First-principles data

| Crystal | Symmetry | Case | Theory | Remark | Result |
|---|---|---|---|---|---|
| PtAl | P213 | free-standing 1.22 nm thick (100) film, 10 atomic layers, both faces Al/Pt-terminated and cut 0.92 Å above the next Al/Pt layer, 300 K, current along the less conductive in-plane <100> axis | r2SCAN meta-GGA | not checked against measurements | ballistic conductance per unit width for a Fermi level shift of -0.2 eV 4.74 G₀/nm; ballistic conductance per unit width for a Fermi level shift of -0.1 eV 4.69 G₀/nm; ballistic conductance per unit width for a Fermi level shift of +0.1 eV 5.57 G₀/nm; ballistic conductance per unit width for a Fermi level shift of +0.2 eV 5.38 G₀/nm |
| alpha-MoSi₂ | I4/mmm, #139 | Pd_Mo defect | DFT (PBEsol) | not checked against measurements | lowest principal value of the force dipole tensor (positive when it dilates the crystal) 1.0 eV; median of the three elastic dipole tensor eigenvalues (positive when the crystal tends to expand) 3.9 eV; maximum eigenvalue of the elastic dipole tensor P_ij (positive = expansive) 3.9 eV |
| m-ZrO₂ (P21/c) | - | clamped to the polar phase's (101) plane at -1% biaxial strain, in its own lowest orientation | r2SCAN+rVV10 | the monoclinic phase is strongly distorted | density ρ 5.759 g/cm³; effective polar-mode frequency 242 1/cm |
| Ru₂₀Si₈₀ (amorphous) | - | melt-quenched | DFT (PBEsol) | not fully relaxed; a learned potential made the glass | density (ρ) 4.61 g/cm³ |
| aqueous cleavage of the Si-O bond of Si(OSi(OH)3)2F-OSi(OH)3 (a cluster model of SiO2) by water | - | 3 further explicit waters, in pure water, associative path | PBE0-D3(BJ)/SMD//B3LYP-D4 | this method missed its lab check | ΔG_TS4 relative to the sum of the isolated reactants (Si-O scission, T = 25 °C) 54.9 kJ mol⁻¹; relative Gibbs energy of the post-reaction complex (25 °C, separated reactants as zero) 10.8 kJ mol⁻¹ |
| In-Zn-O in the amorphous phase (In:Zn at. ratio 1:3) | - | In atom (bonded to 6 O; 3.28 Å from the defect) at an O vacancy holding one H (charge +1; as H on metal; the missing O was bonded to 1 In and 3 Zn; nearest metals Zn at 1.9 Å, Zn at 1.9 Å, Zn at 2.5 Å, In at 2.7 Å and In at 3.3 Å) | LAK on r2SCAN geometries | such values missed their lab check, which had only other elements; a learned potential made the glass; the structure isn't a minimum in HSE06; the sign means little, as η is near 1 | C_Q (e²qQ/h) of ¹¹⁵In 154 MHz |
| ethylcyclopentadienyl adlayer on the mixed Co/Si-terminated CoSi(100) surface | - | 1.56 nm² cell | rev-vdW-DF2 | not checked against measurements | average formation energy per adsorbate at a coverage of 0.6 nm⁻², relative to gas-phase CH₄ and H₂ 5.59 eV; average formation energy per adsorbate at a coverage of 1.3 nm⁻², relative to gas-phase CH₄ and H₂ 5.58 eV; average formation energy per adsorbate at a coverage of 1.9 nm⁻², relative to gas-phase CH₄ and H₂ 5.66 eV; average formation energy per adsorbate at a coverage of 2.6 nm⁻², relative to gas-phase CH₄ and H₂ 5.75 eV; average formation energy per adsorbate at a coverage of 3.8 nm⁻², relative to gas-phase CH₄ and H₂ 6.37 eV |
| InGaZnO₄ quenched into the amorphous state at 3 K ps⁻¹ | - | In atom (bonded to 6 O at 2.04 to 2.54 Å), defect-free, quenched sample 8 | r2SCAN with semicore states | such values missed their lab check, which had only other elements; a learned potential made the glass | C_Q (e²qQ/h) of ¹¹⁵In 397 MHz |
| solution-phase reaction Si(NH₂)(NHSiH₃)₃ + H₂O → SiH₃(NH₂) + Si(OH)(NH₂)(NHSiH₃)₂ (solvent: water) | - | undissociated molecules at 1 mol/L in pure water, no explicit solvent | ωB97M-V/SMD//B3LYP-D4 | checked against only a few measurements | ΔG of reaction (25 °C) -39.2 kJ mol⁻¹; electronic reaction energy ΔE -21.9 kJ mol⁻¹ |
| hexagonal NbPbS₂ | P6₃/mmc, #194 | r2SCAN structure | DFT (PBEsol) | - | ρ₀λ product along a (constant mean free path approximation) 18.1 ×10⁻¹⁶ Ω m²; c-axis ρ₀λ figure of merit in the constant-mean-free-path approximation 52.2 ×10⁻¹⁶ Ω m²; product of bulk resistivity and electron mean free path ρ_0λ (constant λ, conductivity averaged over directions) 23.1 ×10⁻¹⁶ Ω m² |
| hexagonal Zr | P6₃/mmc, #194 | Co_Zr defect | r2SCAN meta-GGA | not checked against measurements | Co defect formation energy (reference: elemental bulk Co) 0.88 eV |
| zinc-blende SiGe | - | Bᵢ defect, an ordered alloy, net spin 0 μB at charge +1 and 1 μB at charge 0, in a metastable form at charge +1 | r2SCAN meta-GGA | one charge is never the lowest (negative U); such values missed their lab check | lattice relaxation energy in charge state +1, starting from the relaxed structure of charge state 0 0.22 eV; Huang–Rhys factor S for relaxation in charge state +1 from the geometry of charge state 0 15; effective phonon energy at charge +1, +1/0 configuration coordinate 14 meV; lattice relaxation energy in charge state 0, starting from the relaxed structure of charge state +1 0.07 eV; Huang–Rhys factor S for relaxation in charge state 0 from the geometry of charge state +1 6.4; effective phonon energy at charge 0, +1/0 configuration coordinate 11 meV |
| monoclinic HfO₂ | P2₁/c, #14 | Rh_Hf defect, net spin 1 μB at charge 0 and 0 μB at charge -1 | DD-r2SCAN | such values missed their lab check | lattice relaxation energy in charge state 0, starting from the relaxed structure of charge state -1 0.81 eV; Huang–Rhys factor S for relaxation in charge state 0 from the geometry of charge state -1 15; effective phonon energy at charge 0, 0/-1 configuration coordinate 45 meV; lattice relaxation energy in charge state -1, starting from the relaxed structure of charge state 0 0.85 eV; Huang–Rhys factor S for relaxation in charge state -1 from the geometry of charge state 0 16; effective phonon energy at charge -1, 0/-1 configuration coordinate 45 meV |
| CH3CH2CH adsorbed on Si-terminated ZrSi2(021) (axes c < a < b) | - | - | RPBE//rev-vdW-DF2 | the same calculation in rev-vdW-DF2 missed its lab check | formation energy relative to CH₄(g) and H₂(g) 2.64 eV |
| Be-doped rock-salt MgO (1 Be replacing Mg in 16 formula units) | - | (111) film at -2% biaxial strain, space group Cm, pseudocubic axes a ≤ b ≤ c | r2SCAN+rVV10 | this method missed its lab check; r2SCAN+rVV10 missed a lab check of how strain shifts anatase's soft mode | soft phonon frequency for polarization along a 428 1/cm; frequency of the soft mode polarized along b 428 1/cm; ω_soft (E ∥ c) 389 1/cm; ratio of the soft-mode dielectric strength to the ionic permittivity along a 0.18; soft-mode fraction of the ionic dielectric constant along b 0.18; soft-mode fraction of the ionic dielectric tensor component ε_ion,cc 0.14 |
| Mo(CH3NCH2)(N(CH3)2) adsorbed on Mo/N-terminated β-Mo2N(001) | - | - | rev-vdW-DF2 | this method missed its lab check | ΔE_f [Mo(s), CH₄(g), NH₃(g), H₂(g) reference] 2.30 eV |
| gas-phase ion-pair formation e⁻ + SiH3(iBu) → SiH3⁻ + iBu⁺ (rearranged) + e⁻ | - | - | CCSD(T)//ωB97X-D3(BJ) | not checked against measurements | thermodynamic threshold (T = 0 K) 8.82 eV |
| reaction Rh(acac)(cod)(g) + 11 O2(g) → Rh(s) + 11 CO2(g) + 2 CO(g) + 19/2 H2(g) | - | acac: acetylacetonate, cod: 1,5-cyclooctadiene | r2SCAN+rVV10//rev-vdW-DF2 | this method missed its lab check, putting depositions too far uphill | ΔE_rxn (electronic) -38.09 eV; Gibbs free energy change at 200 °C for gaseous reactants and products each at 1 bar -46.09 eV; Gibbs free energy change at 300 °C for gaseous reactants and products each at 1 bar -47.41 eV; Gibbs free energy change at 400 °C for gaseous reactants and products each at 1 bar -48.76 eV |
| 2×1-reconstructed Si(100) with each dimer atom terminated by one H | - | reaction Si-H* + SiMe3Cl → Si-Cl* + SiHMe3 (ligand's swap with surface hydrogen), 1.18 nm² cell | rev-vdW-DF2//r2SCAN+rVV10 | not checked against measurements | ΔE_ads before reaction (negative if bound) -0.31 eV; reaction energy from separated reactants to separated products 0.17 eV; E(adsorbed products) − E(separated reactants), before desorption -0.10 eV; energy needed to release the adsorbed product into the gas phase 0.27 eV |
| aqueous [Pb(NH2OH)(H2O)5]²⁺ | - | distorted pentagonal pyramidal, singlet, ligand bound by 1 O on N, protonated at amine N; ligand, in any protonation state: hydroxylamine | ωB97M-V/SMD//B3LYP-D4 with no outer waters | - | ε_HOMO -10.360 eV; LUMO eigenvalue (state may have diffuse character) 0.523 eV; implicit-solvent free energy of solvation -855.1 kJ mol⁻¹; dipole moment relative to the centre of mass 4.83 D |
| reaction Mo(CO)₂(N₂)(g) + e⁻ → Mo(CO)₂⁻(g) + N₂⁺(g) + e⁻ | - | - | PBE0-D3(BJ)//ωB97X-D3(BJ) | not checked against measurements | thermodynamic threshold (T = 0 K) 15.84 eV |
| amorphous InGaZnO_x (In/Ga/Zn molar ratio 1/1/2) | - | O atom (bonded to 1 In, 1 Ga and 2 Zn at 1.86 to 2.24 Å), defect-free, quenched sample 6 | HSE06 on r2SCAN geometries | such values missed their lab check; a learned potential made the glass; the sign means little, as η is near 1 | C_Q(¹⁷O) 2.54 MHz |
| 4H-SiC | P6₃mc, #186 | B_Si-V_C pair, on the hexagonal site of C and the quasi-cubic site of Si, net spin 1 μB at charge 0 and 0 μB at charge -1 | HISS | such values missed their lab check | emission FWHM at 0 K for hole capture in charge state -1 0.41 eV |
| non-crystalline Si₄O₅N₂ | - | reaction Si-O + HF → Si-F + H-O of one molecule with one Si-O bond, at one 1.61 Å bond picked as typical, with the attacked Si bonded to 2 O and 2 N, and the leaving O to 2 Si at an angle of 167° to the bond | r2SCAN+rVV10 | barely checked against measurements; a learned potential made the glass; other bonds change too; probably about 0.2 eV too low, to judge by coupled cluster on molecules; a higher saddle may lie on the way | E(TS) − E(free molecule) − E(empty glass) 1.02 eV; E_TS − E(lowest state of the molecule beside the bond) 1.47 eV |